When Fe16 Sc1 Ti3 Zr4 [R3m, rhombohedral] is calculated with DFT-r2SCAN, the heat of formation is -0.2 eV atom⁻¹.